Compound & Symmetry & Functional & Resistivity times mean free path along worst axis [×10⁻¹⁶ Ω m²] \\
\hline
LaZn$_9$Ga$_3$ & C2/m & r²SCAN & 21.1 \\